At the hybrid DFT (HSE06) level, the (Li_i–Li_Ga) defect complex in wurtzite gallium mononitride (P6_3mc) (charge +1, spin 1, about Cs symmetry, nucleus: Li with 3 N at 1.96 to 2.04 Å, 1 Li at 2.09 Å and 4 Ga at 2.43 to 2.63 Å, part of the defect, 1.96 Å from the atom with the most spin) shows a smallest-magnitude principal value of the ⁷Li hyperfine tensor of 2.64 MHz, a ⁷Li A-tensor eigenvalue with the second-largest absolute value of 3.51 MHz and a ⁷Li A-tensor eigenvalue with the largest absolute value of 9.18 MHz.